NiSi2 deposition by thermal ALD on (111)-oriented, silicon-terminated NiSi2 exposed to bis(cyclopentadienyl)nickel(II) and then SiH3Cl in each cycle, doses: 10 Pa for 2 s then 100 Pa for 10 s, with 5 s purges | a mean-field microkinetic model on rev-vdW-DF2 (worse than guessing on published processes) (remark: this model missed its lab check; growth from the precursor alone may be false; the model has no sink for the precursor's carbon, so any that stays limits growth; some by-products' volatility is assumed; saturation is unsure, as dense layers rebuild the surface; no growth of NiSi2, with solid SiC favoured; that may be false, as this functional puts deposition too far uphill; not yet steady) | net areal density of Ni atoms added per cycle at 200 °C: 0.041 atoms/nm² | net areal density of Si atoms added per cycle at 200 °C: 0.015 atoms/nm²
thermal AB-cycle ALD of NiSi (A = NiCl2, B = SiH2I2) on Ni/Si-terminated NiSi(111), doses: 10 Pa for 2 s then 100 Pa for 10 s, with 5 s purges | a mean-field microkinetic model on rev-vdW-DF2 (worse than guessing on published processes) (remark: this model missed its lab check; growth from the precursor alone may be false; some by-products' volatility is assumed; by-products leave only because the model's crowding weakens their binding; self-limited growth; the amount may depend on the film's assumed reach) | net areal density of Ni atoms added per cycle at 300 °C: 28 atoms/nm² | net areal density of Si atoms added per cycle at 300 °C: 33 atoms/nm²
thermal ALD of Ni2Si on Ni-terminated δ-Ni2Si(100) (axes b < a < c) from Ni(iPr-dad)2, then SiCl4, then H2, doses: 10 Pa for 2 s then 100 Pa for 10 s then 100 Pa for 10 s, with 5 s purges, iPr-dad: 1,4-diisopropyl-1,4-diazabutadiene | a mean-field microkinetic model on r2SCAN+rVV10//rev-vdW-DF2 (worse than guessing on published processes) (remark: this model missed its lab check; growth from the precursor alone may be false; the model has no sink for the precursor's carbon, so any that stays limits growth; self-limited growth, with solid Si3N4 favoured) | net areal density of Ni atoms added per cycle at 200 °C: 0.23 atoms/nm² | net areal density of Si atoms added per cycle at 200 °C: 0.13 atoms/nm²